Calculated properties

Calculations on holes in Cu2GeSe3 (Cc) with r²SCAN with spin–orbit coupling (remark: The undoped crystal's own electrons and holes change the coefficient by 10 μV/K or more up to 10¹⁹ per cm³ at 300 K, up to 10²⁰ at 600 K and up to 10²⁰ at 900 K, and the second set's often at heavier doping and lower temperature too. Those values, of which some even have their sign reversed, hang on the gap, and on giving electrons and holes the same relaxation time. r2SCAN usually makes a gap too narrow. HSE06 gives these bands a gap of 0.42 eV) yield a highest power factor over relaxation time (with a coefficient of at least 100 microvolt per K, 300 K) of 11 ×10¹⁰ W/(m K² s). Calculations on hole carriers in Rb$_{2}$PtTe$_{2}$ (rubidium platinum telluride) (Immm, #71) with HSE06 with spin–orbit coupling yield a highest power factor over relaxation time (300 K) of 15 ×10¹⁰ W/(m K² s), a highest power factor over relaxation time (600 K) of 42 ×10¹⁰ W/(m K² s) and a highest power factor over relaxation time (900 K) of 63 ×10¹⁰ W/(m K² s). Calculations on electrons in Ag2TeS (Cmc21) with HSE06 with spin–orbit coupling yield a highest power factor over relaxation time (300 K) of 6.4 ×10¹⁰ W/(m K² s), a highest power factor over relaxation time (600 K) of 21 ×10¹⁰ W/(m K² s) and a highest power factor over relaxation time (900 K) of 36 ×10¹⁰ W/(m K² s). With HSE06 with spin–orbit coupling, we obtain for electrons as charge carriers in K$_{2}$SbF$_{5}$ (Cmcm, #63) a highest power factor over relaxation time (300 K) of 7.0 ×10¹⁰ W/(m K² s), a highest power factor over relaxation time (600 K) of 20 ×10¹⁰ W/(m K² s) and a highest power factor over relaxation time (900 K) of 35 ×10¹⁰ W/(m K² s). With r²SCAN with spin–orbit coupling, we obtain for electrons in ScSiTe3 (P-31m) (remark: The undoped crystal's own electrons and holes change the coefficient by 10 μV/K or more up to 10¹⁸ per cm³ at 600 K and up to 10¹⁹ at 900 K, and the second set's often at heavier doping and lower temperature too. Those values, of which some even have their sign reversed, hang on the gap, and on giving electrons and holes the same relaxation time. r2SCAN usually makes a gap too narrow. HSE06 gives these bands a gap of 0.97 eV) a highest power factor over relaxation time (300 K) of 13 ×10¹⁰ W/(m K² s), a highest power factor over relaxation time (600 K) of 28 ×10¹⁰ W/(m K² s) and a highest power factor over relaxation time (900 K) of 39 ×10¹⁰ W/(m K² s). Calculations on holes in HoCuPb (P63mc) with HSE06 yield a highest power factor over relaxation time (300 K) of 0.022 ×10¹⁰ W/(m K² s), a highest power factor over relaxation time (600 K) of 0.11 ×10¹⁰ W/(m K² s) and a highest power factor over relaxation time (900 K) of 0.23 ×10¹⁰ W/(m K² s). With r²SCAN with spin–orbit coupling, we obtain for hole carriers in K$_{2}$AgSb (potassium silver antimonide) (Cmcm, #63) (remark: The undoped crystal's own electrons and holes change the coefficient by 10 μV/K or more up to 10¹⁸ per cm³ at 900 K, and the second set's often at heavier doping and lower temperature too. Those values hang on the gap, and on giving electrons and holes the same relaxation time. r2SCAN usually makes a gap too narrow. HSE06 gives these bands a gap of 1.67 eV) a highest power factor over relaxation time (300 K) of 15 ×10¹⁰ W/(m K² s), a highest power factor over relaxation time (600 K) of 26 ×10¹⁰ W/(m K² s) and a highest power factor over relaxation time (900 K) of 32 ×10¹⁰ W/(m K² s). With HSE06 with spin–orbit coupling, we obtain for holes in MgZn2O3 (Imm2) a highest power factor over relaxation time (300 K) of 18 ×10¹⁰ W/(m K² s), a highest power factor over relaxation time (600 K) of 48 ×10¹⁰ W/(m K² s) and a highest power factor over relaxation time (900 K) of 72 ×10¹⁰ W/(m K² s).